Q: What does DFT (r2SCAN) give for a self-trapped electron polaron in cubic Nb₃Sb₂Te₅ (space group I-43m, #217) (remark: no self-trapped carrier was found)?
A: The polaron stabilization energy is 0.00 eV.

Task: estimate the r²SCAN+rVV10 result for a self-trapped hole (STH) in monoclinic Sn₂TeSe₆ (space group C2/m, #12) (remark: no self-trapped carrier was found).
Answer: polaron stabilization energy 0.00 eV

Task: estimate the DFT (r2SCAN) result for a self-trapped hole (STH) in monoclinic Ga₂Ag₂TeS₃ (space group C2, #5) (remark: no self-trapped carrier was found).
Answer: polaron stabilization energy 0.00 eV

Task: estimate the r²SCAN+rVV10 result for a self-trapped electron polaron in triclinic Sb₈Se₃S₉ (space group P-1, #2) (remark: no self-trapped carrier was found).
Answer: polaron stabilization energy 0.00 eV

Q: What does DFT (r2SCAN) give for a self-trapped electron polaron in orthorhombic VCa₂O₄Cl (space group Pbcm, #57)?
A: The polaron stabilization energy is 1.01 eV, the energy level below the conduction band minimum is 2.10 eV, the lattice deformation energy is 1.09 eV and the migration barrier is 0.33 eV.

Q: What does DFT (r2SCAN) give for a self-trapped hole (STH) in rhombohedral BaMgC₂O₆ (space group R-3, #148)?
A: The polaron stabilization energy is 0.81 eV, the level position above the VBM is 2.06 eV, the lattice deformation energy is 1.25 eV and the migration barrier is 0.32 eV.

Task: estimate the DFT (r2SCAN) result for a self-trapped electron polaron in monoclinic TiBa₂OF₆ (space group Cc, #9).
Answer: polaron stabilization energy 1.29 eV, energy level below the conduction band minimum 2.57 eV, lattice deformation energy 1.28 eV and migration barrier 0.35 eV

Task: estimate the DFT (r2SCAN) result for a self-trapped electron in open-framework Si (Si24) (space group Cmcm) (remark: no self-trapped carrier was found).
Answer: polaron stabilization energy 0.00 eV